Calculated properties

compound & space group & method & result \\
\hline
Rb2PaSnTe4 & P2/m & r2SCAN+rVV10 & mean net atomic charge of Rb from Bader analysis 0.78 e; mean net atomic charge of Pa from Bader analysis 1.89 e; mean net atomic charge of Sn from Bader analysis 0.78 e; mean net atomic charge of Te from Bader analysis -1.06 e \\
La2Bi4O9 & C2 & DFT (r2SCAN) & mean net atomic charge of La from Bader analysis 2.20 e; mean net atomic charge of Bi from Bader analysis 1.82 e; mean net atomic charge of O from Bader analysis -1.30 e \\
YbMnSi & Pnma & DFT (r2SCAN) & mean net atomic charge of Yb from Bader analysis 1.33 e; mean net atomic charge of Mn from Bader analysis 0.27 e; mean net atomic charge of Si from Bader analysis -1.60 e \\
Cu2BS3 & Cmc21 & DFT (r2SCAN) & mean net atomic charge of Cu from Bader analysis 0.61 e; mean net atomic charge of B from Bader analysis 1.56 e; mean net atomic charge of S from Bader analysis -0.92 e \\
HfZr2Pd4Sb4 & Pm & DFT (r2SCAN) & mean net atomic charge of Hf from Bader analysis 1.68 e; mean net atomic charge of Zr from Bader analysis 1.52 e; mean net atomic charge of Pd from Bader analysis -0.68 e; mean net atomic charge of Sb from Bader analysis -0.50 e \\
Mg3ReN4 & Pmn21 & DFT (r2SCAN) & mean net atomic charge of Mg from Bader analysis 1.70 e; mean net atomic charge of Re from Bader analysis 2.11 e; mean net atomic charge of N from Bader analysis -1.80 e \\
CrMnRh2 & P4/mmm & DFT (r2SCAN) & mean net atomic charge of Cr from Bader analysis 0.84 e; mean net atomic charge of Mn from Bader analysis 0.69 e; mean net atomic charge of Rh from Bader analysis -0.77 e \\
La2MnInSe5 & Cmc21 & r2SCAN+rVV10 & mean net atomic charge of La from Bader analysis 1.83 e; mean net atomic charge of Mn from Bader analysis 1.02 e; mean net atomic charge of In from Bader analysis 0.84 e; mean net atomic charge of Se from Bader analysis -1.11 e \\
LiCaMgSiN3 & C2/m & DFT (r2SCAN) & mean net atomic charge of Li from Bader analysis 0.88 e; mean net atomic charge of Ca from Bader analysis 1.48 e; mean net atomic charge of Mg from Bader analysis 1.69 e; mean net atomic charge of Si from Bader analysis 3.13 e; mean net atomic charge of N from Bader analysis -2.39 e \\
chromium germanium carbide MAX phase & - & DFT (r2SCAN) & mean net atomic charge of Cr from Bader analysis 1.11 e; mean net atomic charge of Ge from Bader analysis -0.63 e; mean net atomic charge of C from Bader analysis -1.58 e \\
Ba2LaF7 & P21/c & DFT (r2SCAN) & mean net atomic charge of Ba from Bader analysis 1.73 e; mean net atomic charge of La from Bader analysis 2.36 e; mean net atomic charge of F from Bader analysis -0.83 e \\
Sc6NiRu2 & Fmmm & DFT (r2SCAN) & mean net atomic charge of Sc from Bader analysis 1.23 e; mean net atomic charge of Ni from Bader analysis -2.06 e; mean net atomic charge of Ru from Bader analysis -2.66 e \\
Y2Zn3Si & Pmm2 & DFT (r2SCAN) & mean net atomic charge of Y from Bader analysis 1.68 e; mean net atomic charge of Zn from Bader analysis -0.71 e; mean net atomic charge of Si from Bader analysis -1.22 e \\
PdCuAl2 & Fm-3m & DFT (r2SCAN) & mean net atomic charge of Pd from Bader analysis -2.46 e; mean net atomic charge of Cu from Bader analysis -0.93 e; mean net atomic charge of Al from Bader analysis 1.69 e \\
NiO2 (nickel dioxide) & R-3m & r2SCAN+U+rVV10 & mean net atomic charge of Ni from Bader analysis 1.54 e; mean net atomic charge of O from Bader analysis -0.77 e \\
CrMn4Al3 & P4/mmm & DFT (r2SCAN) & mean net atomic charge of Cr from Bader analysis 0.25 e; mean net atomic charge of Mn from Bader analysis -0.44 e; mean net atomic charge of Al from Bader analysis 0.50 e \\
CaAu5Al2 & Immm & DFT (r2SCAN) & mean net atomic charge of Ca from Bader analysis 1.49 e; mean net atomic charge of Au from Bader analysis -1.07 e; mean net atomic charge of Al from Bader analysis 1.92 e \\
CaS2 (calcium disulfide) & I4/mcm & DFT (r2SCAN) & mean net atomic charge of Ca from Bader analysis 1.52 e; mean net atomic charge of S from Bader analysis -0.76 e \\
La5Fe2Cu & I4/mcm & DFT (r2SCAN) & mean net atomic charge of La from Bader analysis 0.80 e; mean net atomic charge of Fe from Bader analysis -1.19 e; mean net atomic charge of Cu from Bader analysis -1.60 e \\
C4H12N4O7Zn & P-1 & r2SCAN+rVV10 & mean net atomic charge of Zn from Bader analysis 1.31 e; mean net atomic charge of C from Bader analysis 0.40 e; mean net atomic charge of O from Bader analysis -0.66 e; mean net atomic charge of N from Bader analysis -0.13 e; mean net atomic charge of H from Bader analysis 0.18 e \\
Ca8Pt2Si & Cm & DFT (r2SCAN) & mean net atomic charge of Ca from Bader analysis 1.18 e; mean net atomic charge of Pt from Bader analysis -3.38 e; mean net atomic charge of Si from Bader analysis -2.70 e \\
CuAsF6 & C2/m & DFT (r2SCAN) & mean net atomic charge of Cu from Bader analysis 1.05 e; mean net atomic charge of As from Bader analysis 3.10 e; mean net atomic charge of F from Bader analysis -0.69 e \\
Mg14GaAl & Amm2 & DFT (r2SCAN) & mean net atomic charge of Ga from Bader analysis -2.90 e; mean net atomic charge of Al from Bader analysis -3.08 e \\
K2OsNCl5 & Pnma & DFT (r2SCAN) & mean net atomic charge of K from Bader analysis 0.88 e; mean net atomic charge of Os from Bader analysis 1.71 e; mean net atomic charge of N from Bader analysis -0.50 e; mean net atomic charge of Cl from Bader analysis -0.60 e \\
C3H6Cl4N3O2P3 & Cmc21 & r2SCAN+rVV10 & mean net atomic charge of C from Bader analysis 0.27 e; mean net atomic charge of H from Bader analysis 0.06 e; mean net atomic charge of P from Bader analysis 3.48 e; mean net atomic charge of O from Bader analysis -1.37 e; mean net atomic charge of N from Bader analysis -2.14 e; mean net atomic charge of Cl from Bader analysis -0.62 e \\
AgHg2InTe4 & I-42m & r2SCAN+rVV10 & mean net atomic charge of Ag from Bader analysis 0.14 e; mean net atomic charge of Hg from Bader analysis 0.17 e; mean net atomic charge of In from Bader analysis 0.83 e; mean net atomic charge of Te from Bader analysis -0.33 e \\
NiRhF4 & P-1 & r2SCAN+U & mean net atomic charge of Ni from Bader analysis 1.51 e; mean net atomic charge of Rh from Bader analysis 1.23 e; mean net atomic charge of F from Bader analysis -0.68 e \\
ZrNiP & P-6m2 & DFT (r2SCAN) & mean net atomic charge of Zr from Bader analysis 1.74 e; mean net atomic charge of Ni from Bader analysis -0.61 e; mean net atomic charge of P from Bader analysis -1.14 e \\
Ba3AgNb2O9 & C2/m & DFT (r2SCAN) & mean net atomic charge of Ag from Bader analysis 1.05 e; mean net atomic charge of Ba from Bader analysis 1.61 e; mean net atomic charge of Nb from Bader analysis 2.80 e; mean net atomic charge of O from Bader analysis -1.28 e \\
CaAgPaS4 & Imma & r2SCAN+rVV10 & mean net atomic charge of Ag from Bader analysis 0.52 e; mean net atomic charge of Ca from Bader analysis 1.50 e; mean net atomic charge of Pa from Bader analysis 2.35 e; mean net atomic charge of S from Bader analysis -1.09 e \\
La10Sn4O3 & I4/mmm & DFT (r2SCAN) & mean net atomic charge of La from Bader analysis 1.22 e; mean net atomic charge of Sn from Bader analysis -1.95 e; mean net atomic charge of O from Bader analysis -1.47 e \\
KAu (potassium auride) & Pm-3m & DFT (r2SCAN) & mean net atomic charge of K from Bader analysis 0.78 e; mean net atomic charge of Au from Bader analysis -0.78 e \\